Crystal	Case	Theory	Remark	Result
bare Ru(0001)	reaction [C4H9S]* + TiI4 → I* + [C4H9S]TiI3 at a full inhibitor layer of butanethiol (bound by BuSH → C4H9S* + ½ H2; 5.7 per nm²), less one molecule per cell,, 1.57 nm² cell, gas at 10 Pa	transition-state theory on rev-vdW-DF2//r2SCAN+rVV10	not checked against measurements; from a constrained structure, not a true saddle; the adsorbed precursor is ionized, so this holds only at about one per cell; the products lie above the transition state; the separated products may be too high; the top may be a constrained point on the way into the layer; with estimated vibrations	log10(net TOF / s⁻¹) at 250 °C, without competing reactions -4.3; log10(net TOF / s⁻¹) at 400 °C, without competing reactions -3.6; log10(net TOF / s⁻¹) at 550 °C, without competing reactions -3.1
bare TiN(100) surface	reaction Mo(cht)(CO)3 → Mo(cht)(CO)2* + CO* (Mo(cht)(CO)3 = tricarbonyl(cycloheptatriene)molybdenum) at a full inhibitor layer of trimethoxy(propyl)silane (bound by Si(nPr)(OMe)3 → SiC5H13O2* + CH3O*; 1.7 per nm²), 1.78 nm² surface unit cell, gas-phase pressure of 10 Pa	transition-state theory on rev-vdW-DF2//r2SCAN+rVV10	not checked against measurements; the product can fall back, so it assumes a further step that takes 1 s; the top may be a constrained point on the way into the layer; with estimated vibrations	log10(net TOF / s⁻¹) at 150 °C, without competing reactions -18.6; log10(net TOF / s⁻¹) at 250 °C, without competing reactions -18.0; log10(net TOF / s⁻¹) at 350 °C, without competing reactions -17.5
amorphous WO3 (OH coverage 4.1 nm⁻²) as native tungsten oxide, functionalized via O-H* + MoCl5 → O-MoCl4* + HCl	reaction MoCl4* + H2 → MoHCl3* + HCl, 1.46 nm² surface unit cell, gas-phase pressure of 10 Pa	transition-state theory on rev-vdW-DF2//r2SCAN+rVV10	not checked against measurements; one patch of a glass that a learned potential made; the precursor's own reaction is doubtful	log10(net TOF / s⁻¹) at 150 °C, without competing reactions -9.1; log10(net TOF / s⁻¹) at 250 °C, without competing reactions -6.8; log10(net TOF / s⁻¹) at 350 °C, without competing reactions -5.2; log10(net TOF / s⁻¹) at 450 °C, without competing reactions -4.1
surface-chlorinated (-111)-oriented monoclinic HfO2 carrying 2.3 terminally bound and 6.9 bridge-bonded Cl per nm²	reaction Cl* + Hf(MeCp)2Me(OMe) → OMe* + Hf(MeCp)2MeCl (Hf(MeCp)2Me(OMe) = methoxo(methyl)bis(methylcyclopentadienyl)hafnium), 1.31 nm² surface unit cell, gas-phase pressure of 10 Pa	transition-state theory on r2SCAN+rVV10	this method missed its lab check on sticking probabilities; includes the strain of a crowded layer; with estimated vibrations	log10(net TOF / s⁻¹) at 150 °C, without competing reactions -19.6; log10(net TOF / s⁻¹) at 250 °C, without competing reactions -16.6; log10(net TOF / s⁻¹) at 350 °C, without competing reactions -14.6; log10(net TOF / s⁻¹) at 450 °C, without competing reactions -13.2
clean W(110) surface	reaction Mo(cht)(CO)3 → Mo(cht)(CO)2* + CO* (Mo(cht)(CO)3 = tricarbonyl(cycloheptatriene)molybdenum) at a full inhibitor layer of 3-hexyne (bound by hexyne → C6H9* + ½ H2; 3.4 per nm²), less one molecule per cell,, 1.48 nm² surface unit cell, gas-phase pressure of 10 Pa	transition-state theory on rev-vdW-DF2//r2SCAN+rVV10	not checked against measurements; a spectator ligand has slipped on or left its metal; from a constrained structure, not a true saddle; the rate leaves out the wait in a deeper state, so may be far too fast; the top may be a constrained point on the way into the layer; with estimated vibrations	log10(net TOF / s⁻¹) at 150 °C, without competing reactions -1.5; log10(net TOF / s⁻¹) at 250 °C, without competing reactions -2.0; log10(net TOF / s⁻¹) at 350 °C, without competing reactions -2.3
NH2/NH-terminated amorphous Si3N4 (4.3 NH2/nm², 4.3 NH/nm²)	reaction N-H* + Hf(NMe2)4 → N-Hf(NMe2)3* + HNMe2 (Hf(NMe2)4 = tetrakis(dimethylamido)hafnium) at a full inhibitor layer of benzoic acid (bound by PhCOOH + NH2* → C7H5O2* + NH3; 4.3 per nm²), 1.16 nm² surface unit cell, gas-phase pressure of 10 Pa	transition-state theory on optB88-vdW//r2SCAN+rVV10	not checked against measurements; from a constrained structure, not a true saddle; its edge-sharing tetrahedra may be unusually reactive; one patch of a glass that a learned potential made; the final products' energy is unknown; the slab has a lower form; with estimated vibrations	log10(net TOF / s⁻¹) at 150 °C, without competing reactions -95.0; log10(net TOF / s⁻¹) at 250 °C, without competing reactions -78.1; log10(net TOF / s⁻¹) at 350 °C, without competing reactions -66.6
bare Cu(111)	reaction HfCp2Me2 → Hf(C5H5)2Me* + Me* (HfCp2Me2 = bis(cyclopentadienyl)dimethylhafnium) at a full inhibitor layer of 3-hexyne (bound by hexyne → C6H9* + ½ H2; 2.7 per nm²), 1.48 nm² cell, gas at 10 Pa	transition-state theory on optB88-vdW//r2SCAN+rVV10	not checked against measurements; a product has no bond to the surface, and might desorb; from a constrained structure, not a true saddle; the inhibitors move aside, over an unknown barrier; the product can fall back, so it assumes a further step that takes 1 s; with estimated vibrations	log10(net TOF / s⁻¹) at 150 °C, without competing reactions -25.0; log10(net TOF / s⁻¹) at 250 °C, without competing reactions -23.0; log10(net TOF / s⁻¹) at 350 °C, without competing reactions -21.5
amorphous SiO2 with 4.1 OH/nm²	reaction CCTBA → Co2(CO)5(C6H10)* + CO (CCTBA = dicobalt hexacarbonyl tert-butylacetylene) at a full inhibitor layer of (dimethylamino)trimethylsilane (bound by SiMe3(NMe2) + H* → SiC3H9* + C2H7N; 2.8 per nm²), 1.45 nm² surface unit cell, gas-phase pressure of 10 Pa	transition-state theory on r2SCAN+rVV10	not checked against measurements; from a constrained structure, not a true saddle; one patch of a glass that a learned potential made; the final products' energy is unknown; the slab has a lower form; with estimated vibrations	log10(net TOF / s⁻¹) at 150 °C, without competing reactions -45.8; log10(net TOF / s⁻¹) at 250 °C, without competing reactions -37.2; log10(net TOF / s⁻¹) at 350 °C, without competing reactions -31.3